Calculated properties

optB88-vdW predicts that BiInCuPd (P3m1) has a volume of 22 Å³/atom.